Calculated properties

Ca4PrTb3Al4Te16 (P-1); r2SCAN+rVV10; ΔE_f -1.33 eV/atom
BeZn2 (P4/mmm), (100) slab, slab: large; BEEF-vdW, on RPBE's structures (remark: relaxed again to a volume 9% larger than its try's); adsorption energy ΔE_Cl calculated with the BEEF-vdW functional -1.25 eV; BEEF-vdW adsorption energy of OH -0.82 eV; BEEF-vdW adsorption energy of Cl relative to that of OH -0.44 eV
PbBiO2(IO3) (Aem2); r2SCAN+rVV10; ΔE_f -0.85 eV/atom
MgBeO2 (I-42d), (110) surface; r2SCAN; E_vac − E_VBM 6.05 eV